First-principles data

PBEsol predicts that the band of the Si-Br stretch of Br bonded to Si (mixed with the motion of the slab's own bonds; one mode per cell) at the reacting site before the step Br* + H* → HBr(g) (at the two atoms of one dimer (Si-Br and Si-H)) on otherwise uncovered (001) face of silicon in its 2×1 reconstruction (cell covering 2.4 square nanometres) (remark: not checked against measurements) has an integrated IR absorption intensity per cell, polarised along the surface normal of 15 km/mol.
PBEsol gives the band of the bend of OH bonded to Si (mixed with the Si-O stretch of OH bonded to Si; motion of the slab's own bonds; the 5th highest in wavenumber of 6 such; one mode per cell) at the reacting site before the step Si-O-H* + HfCl4 → Si-O-HfCl3* + HCl (earlier: SiCl4 binds at O-H and loses Cl as HCl, then H2O replaces the grafted group's Cl with OH, releasing HCl (three times)) on α-cristobalite SiO₂(101) surface with 4.9 single silanol groups per nm² (cell covering 1.6 square nanometres) (remark: not checked against measurements) an integrated IR absorption intensity per cell, polarised along the surface normal of 150 km/mol.
rev-vdW-DF2 predicts that the band of the Hf-Cl stretch of Cl bonded to Hf (mixed with the antisymmetric Hf-O stretch of OH bonded to two Hf; Hf-O stretch of OH bonded to two Hf; 2 modes per cell) at the reacting site before the step O-H* + O-HfCl3* → (O)2HfCl2* + HCl (earlier: HfCl4 binds at O-H and loses Cl as HCl) on a-HfO₂ with 6.7 surface OH sites per nm² (cell covering 1.2 square nanometres) (remark: not checked against measurements; one small patch, and a learned potential made the glass; less sure, as it couples to atoms that were held) has an integrated IR absorption intensity per cell, polarised along the surface normal of 11 km/mol.
r2SCAN+rVV10 gives the band of the umbrella of CH3 bonded to Si (2 modes per cell) at the reacting site after the step SiMe3(NMe2) → SiMe3* + NMe2* on bare β-Si3N4(0001) (1.5 nm² cell) (remark: not checked against measurements; the product may have lower forms) an integrated IR absorption intensity per cell, polarised along the surface normal of 13 km/mol.
PBEsol predicts that the band of the rock of CH2 bonded to C and Si (mixed with the rock of CH3 bonded to C; rock of CH2 bonded to two C; the higher in wavenumber of 2 such; one mode per cell) at the reacting site after the step O-H* + Si(nPr)Cl3 → O-Si(nPr)Cl2* + HCl on hydroxylated α-Al₂O₃(0001) with a bridging OH density of 15.3 nm⁻² (cell covering 1.4 square nanometres) (remark: not checked against measurements; the product may have lower forms) has an integrated IR absorption intensity per cell, polarised along the surface normal of 0.1 km/mol.
rev-vdW-DF2 predicts that the band of the bend of OH bonded to Ga and In (mixed with the bend of OH bonded to two Zn; the 3rd highest in wavenumber of 4 such; one mode per cell) at the reacting site before the step O-H* + MoO2Cl2 → O-MoO2Cl* + HCl on a-InGaZnO₄ with 6.9 surface OH sites per nm² (cell covering 1.2 square nanometres) (remark: not checked against measurements; one small patch, and a learned potential made the glass) has an integrated IR absorption intensity per cell, polarised along the surface normal of 1.4 km/mol.
PBEsol gives the band of the symmetric C-H stretch of CH2 bonded to C and Ru (one mode per cell) at the reacting site after the step Pt(MeCp)Me3 → C9H15Pt* + H* (Pt(MeCp)Me3 dissociates at a C-H bond of the ring's methyl) on bare Ru(0001) (1.0 nm² cell) (remark: not checked against measurements; the product may have lower forms) an integrated IR absorption intensity per cell, polarised along the surface normal of 0.7 km/mol.
r2SCAN+rVV10 predicts that the band of the umbrella of CH3 bonded to three Mo (mixed with the antisymmetric deformation of CH3 bonded to three Mo; one mode per cell) at the reacting site after the step OMe* → O* + CH3* (earlier: OMe is adsorbed alone) on bare (110)-oriented Mo (cell covering 1.1 square nanometres) (remark: not checked against measurements; the product may have lower forms) has an integrated IR absorption intensity per cell, polarised along the surface normal of 9.6 km/mol.